DFT results

Q: What does mBJ give for CdSnO2 (space group P21/m) (at 8 GPa)?
A: The conduction-band effective mass is 0.35 m_e.

Task: estimate the LAK result for tetragonal CdZr (space group P4/nmm, No. 129).
Answer: enthalpy of formation -0.09 eV atom⁻¹

Q: What does Stillinger-Weber (force field) give for CdZnSeTe (space group R3m) (-1.2% biaxial strain in the (10-10) plane)?
A: The V/N is 27.5 A^3/atom.

Q: What does rSCAN give for c-BP (remark: doubtful: it includes the strain energy of another functional's geometry)?
A: The E − EWZ is -14.29 meV per atom.